Crystal, Symmetry, System, Theory, Remark, Result
NiPdCoSi₆, P3m1, "neutral antisite palladium on the cobalt sublattice, 36-atom supercell", r2SCAN, -, average outward breathing displacement of the defect's nearest neighbours 0.125 angstrom; largest displacement magnitude among host-lattice atoms 0.182 angstrom
ZnHg₂O₃(100), Cmc2₁, 5.3 Å thin film, HISS, -, calculated min. direct gap 3.880 eV
Bi₂Sr₃Se₆, R-3m, "tin atom occupying a bismuth lattice site, 1 of 6 replaced", SCAN+rVV10, doubtful: it includes the strain energy of another functional's geometry, energy of substitution 0.35 eV
Ga₂In₂As₃Sb, Pmm2, "neutral gallium-site vacancy (next to 4 As), 32-atom host supercell, chemical potentials taken from the elemental phases", r²SCAN+D3(BJ)-ATM, doubtful: it includes the strain energy of another functional's geometry, E_f 2.98 eV
Sn₅S₆Se₄, C2/m, "two-dimensional structure, layer count 2", HSE06+D3, -, ionization potential 6.76 eV
Pb₂MgI₆, C2/m, "two-dimensional structure, layer count 2", rVV10, -, ionization potential 6.18 eV
Co₂GeSi, R3, "antimony atom occupying a germanium lattice site (site 2 of 2), 1 of 8 replaced", vdW-DF-C09, -, calculated occupied-unoccupied gap 0.000 eV
CmCl₃(0001), P6₃/m, 10.3 Å thin film, r2SCAN, -, net spin moment 1.75 μB/atom
Pd₉TaMg₂, P4/mmm, "neutral nitrogen interstitial, 24-atom host supercell, chemical potentials taken from the elemental phases", r²SCAN+SOC, doubtful: it includes the strain energy of another functional's geometry, E_f 1.03 eV
Nb2Mo3S7Se3, -, "neutral Nb-on-Se antisite (site 2 of 3) in a sheet, 30-atom cell", MS-PBEl, doubtful, vacuum work function 5.73 eV
NiCaSb₂(100), P4/nmm, 10.8 Å thin film, HISS, -, vacuum work function 4.31 eV
ZnCd₂S₃(010), Pmn2₁, 12.1 Å thin film, HSE03, -, calculated bandgap energy 2.48 eV